First-principles data

V₄Rh (C2/m, No. 12); r2SCAN-L; DOS near EF (about ±0.2 eV): 0.848 states/eV per atom
Ta2Ni3Zn (P63/mmc), (10-10) surface, 8.4 Å film; r²SCAN; DOS near EF (about ±0.2 eV): 1.049 states/eV per atom
Ta₂MoN₃(1 1 0) surface (Pmc2₁, No. 26), 8.2 Å thick film; r2SCAN+SOC; DOS near EF (about ±0.2 eV): 0.360 states/eV per atom
RuCo₂Cu(1 0 0) surface (I4̄m2, No. 119), 7.0 Å thick film; rMS-RPBEl; DOS near EF (about ±0.2 eV): 0.698 states/eV per atom; spin polarization near EF: -3.55 %; largest local magnetic moment (spin contribution): 2.051 μB
In₈Se (I4/mmm, No. 139); vdW-DF3-opt2; DOS near EF (about ±0.2 eV): 0.463 states/eV per atom
Nb3Au2 (I4/mmm), (110) surface, 7.2 Å film; HSE; DOS near EF (about ±0.2 eV): 0.539 states/eV per atom
Pt, (10-10) film, about 10 Å thick, with Rh for the outermost Pt; mBEEF; DOS near EF (about ±0.2 eV): 1.531 states/eV per atom
TiMo₂Ga₂(1 0 1) surface (P4/mbm, No. 127), 9.1 Å thick film; r²SCAN (remark: doubtful: the cells may differ in a second way, such as a distortion that only some of them made, so their differences needn't come from the stated change); DOS near EF (about ±0.2 eV): 0.565 states/eV per atom
BaGa3Al (I4mm), (100) surface, 9.1 Å film; HSE; DOS near EF (about ±0.2 eV): 0.470 states/eV per atom
Sc₂GeS(101̄0) surface (R3̄m, No. 166), 4.3 Å thick film; HISS+SOC; DOS near EF (about ±0.2 eV): 0.253 states/eV per atom
Si₃C(0 0 1) surface (Cmcm, No. 63), 8.3 Å thick film; GGA-PBEsol; DOS near EF (about ±0.2 eV): 0.438 states/eV per atom
Sc₄GaC₂Bi(112̄0) surface (P6̄m2, No. 187), 6.7 Å thick film; r²SCAN; DOS near EF (about ±0.2 eV): 0.258 states/eV per atom
SrMgPd(1 0 0) surface (Pnma, No. 62), 11.3 Å thick film; optB88-vdW; DOS near EF (about ±0.2 eV): 0.509 states/eV per atom
Ti4CuZn (P4/mmm), (110) surface, 6.2 Å film; optPBE-vdW; DOS near EF (about ±0.2 eV): 1.756 states/eV per atom
Co2NiSi3 (P-3m1), (11-20) surface, 7.8 Å film; GGA-PBEsol; DOS near EF (about ±0.2 eV): 0.682 states/eV per atom
NiCuTe, slab cut parallel to the (001) plane, ~12 Å thick, indexed on the ordered crystal's axes; GGA-PBEsol; DOS near EF (about ±0.2 eV): 0.652 states/eV per atom
ScPdIn2 (Cmcm), (001) surface, 10.9 Å film; HSE12s; DOS near EF (about ±0.2 eV): 0.478 states/eV per atom
Fe5NiAl6 (Cmmm), (010) surface, 6.0 Å film; r²SCAN; DOS near EF (about ±0.2 eV): 0.641 states/eV per atom; spin polarization near EF: -43.82 %; largest local magnetic moment (spin contribution): 2.415 μB
SrPt2InSb (P21/m), (100) surface, 9.4 Å film; HSE12s+SOC; DOS near EF (about ±0.2 eV): 0.404 states/eV per atom
D03 Ta3W (Fm-3m), (110) surface, 4.6 Å film; GGA-PBEsol; DOS near EF (about ±0.2 eV): 1.351 states/eV per atom
LaRuNAs (P4/nmm), (100) surface, 8.1 Å film; r2SCAN+SOC; DOS near EF (about ±0.2 eV): 0.318 states/eV per atom
Ba₃Al₂Sn₂, slab cut parallel to the (100) plane, about 11 Å thick, with gallium in place of the outermost aluminum; r²SCAN; DOS near EF (about ±0.2 eV): 1.022 states/eV per atom
MnCoCdSi(1 1 0) surface (P4mm, No. 99), 5.8 Å thick film; GGA-PBEsol; DOS near EF (about ±0.2 eV): 0.778 states/eV per atom; spin polarization near EF: -20.84 %; largest local magnetic moment (spin contribution): 3.105 μB
Co3Ag2Al (C2/m), (100) surface, 12.2 Å film; r²SCAN; DOS near EF (about ±0.2 eV): 0.573 states/eV per atom; spin polarization near EF: -46.03 %; largest local magnetic moment (spin contribution): 1.933 μB
OsOCl₂ (Immm, No. 71); rev-vdW-DF2; DOS near EF (about ±0.2 eV): 0.224 states/eV per atom; Fermi velocity averaged over the Fermi surface: 8.001 10⁵ m/s
Co2Al (Cmmm), (100) surface, 8.0 Å film; GGA-PBEsol; DOS near EF (about ±0.2 eV): 1.085 states/eV per atom; spin polarization near EF: -56.00 %; largest local magnetic moment (spin contribution): 1.783 μB
Ta₃NbV(1 0 0) surface (C2/m, No. 12), 19.8 Å thick film; mBEEF; DOS near EF (about ±0.2 eV): 1.425 states/eV per atom
Na₂Cu₂CrTe₄ (C2/m, No. 12); HSE; DOS near EF (about ±0.2 eV): 0.227 states/eV per atom; spin polarization near EF: 4.41 %; largest local magnetic moment (spin contribution): 3.445 μB
Sr₂Pt₄Si₃(1 0 0) surface (I4̄m2, No. 119), 8.3 Å thick film; r²SCAN; DOS near EF (about ±0.2 eV): 0.516 states/eV per atom
Zr₆NO₂(0 0 1) surface (Pnnm, No. 58), 4.9 Å thick film; HSE; DOS near EF (about ±0.2 eV): 0.548 states/eV per atom
Zr4InC2S (P-6m2); MS-PBEl; DOS near EF (about ±0.2 eV): 0.229 states/eV per atom
Ba₂AuSe(0 1 0) surface (Pmmn, No. 59), 13.1 Å thick film; HSE; DOS near EF (about ±0.2 eV): 0.561 states/eV per atom